DFT results

r2SCAN meta-GGA gives interstitial Fe (Fe(i)) diffusion in ZrB2 in P6/mmm (remark: not checked against measurements; may not be converged with the cell's size) a solution energy at the highest saddle (against bulk Fe) of 8.85 eV.